stishovite (O$_{2}$Si) (#136), (1 0 0) slab, 10.6 Å film / DFT-PBE / ionization potential (IP): 8.6 eV [measured: O2Si (amorphous): ionisation energy = 9.4 eV]
ordered Al$_{0.5}$Ga$_{0.5}$N (#115), (1 0 0) slab, 14.1 Å film / r²SCAN+D3(BJ) / ionization potential (IP): 5.8 eV
GeLi$_{2}$O$_{3}$ (#36), (1 0 0) slab, 14.5 Å film / DFT-PBEsol / ionization potential (IP): 6.1 eV
GaInO$_{4}$Zn (#160), (11$\bar{2}$0) slab, 6.6 Å film / PBEsol+D3(BJ) / ionization potential (IP): 6.4 eV
PtS$_{8}$SnZr$_{2}$ (#12), 2D slab, 2 layers / DFT-HSE06 / ionization potential (IP): 7.0 eV
ordered Ga$_{0.4}$Al$_{0.6}$As$_{0.8}$Sb$_{0.2}$ (#160), (11$\bar{2}$0) slab, 4.1 Å film / DFT-PBEsol / ionization potential (IP): 5.4 eV
BiSbSe$_{3}$ (#160), 2D slab, 2 layers / PBE+D3(BJ) (remark: doubtful) / ionization potential (IP): 5.3 eV
BN, 2D slab / DFT-PBEsol / ionization potential (IP): 5.9 eV
ordered Sc$_{0.5}$In$_{0.25}$Ga$_{0.25}$N (#123), (1 1 0) slab, 4.5 Å film / DFT-PBEsol / ionization potential (IP): 4.0 eV
CdCl$_{6}$Ti (#5), 2D slab, 2 layers / LAK / ionization potential (IP): 8.3 eV
HfSSe (#11), 2D slab, 1 layer / HSE06@PBE / ionization potential (IP): 6.3 eV
ordered HfS$_{0.5}$Se$_{1.5}$ (#12), 2D slab, 2 layers / HSE06@PBE / ionization potential (IP): 6.1 eV
HT-clinoenstatite MgO$_{3}$Si, (0 0 1) slab, 4.9 Å film / HSE06@PBE / ionization potential (IP): 7.1 eV
ordered Ga$_{0.5}$Al$_{0.5}$P (#26), (0 1 0) slab, 20.0 Å film / HSE06@PBE / ionization potential (IP): 5.9 eV
AgNO$_{2}$ (#44), 2D slab, 2 layers / DFT (LDA) / ionization potential (IP): 6.5 eV
GaVC2 (P63mc), (11-20) surface, 6.6 Å film / PW91 / ionization potential (IP): 4.6 eV
wurtzite GaSb, (11$\bar{2}$0) slab, 8.6 Å film / revPBE / ionization potential (IP): 4.7 eV [measured: GaSb (F-43m): ionisation energy = 4.8 eV (photoemission threshold)]
CdBiS2Br (C2/m), (100) surface, 6.6 Å film / HSE06@PBE / ionization potential (IP): 5.7 eV
AlB$_{3}$N$_{2}$P$_{2}$ (#8), (0 1 0) slab, 4.6 Å film / DFT-PBEsol / ionization potential (IP): 5.3 eV
rock-salt SrS (Fm-3m), (110) surface, 4.2 Å film / DFT-r2SCAN / ionization potential (IP): 4.8 eV
Cd3SSe2 (Imm2), (010) surface, 19.1 Å film / DFT-r2SCAN / ionization potential (IP): 6.1 eV
BiI$_{6}$Sb, 2D slab / SCAN / ionization potential (IP): 6.4 eV
Hf$_{2}$S$_{5}$SeZr, 2D slab / DFT-PBE / ionization potential (IP): 6.1 eV
marcasite FeS2 (Pnnm), (010) surface, 8.1 Å film / DFT-PBE (remark: doubtful) / ionization potential (IP): 5.0 eV